Simulation summary

GdHIBr in #186
functional: r²SCAN+rVV10
shortest Gd–H bond length: 2.28 angstrom
shortest Gd–Br bond length: 2.96 angstrom
shortest H–I bond length: 3.11 angstrom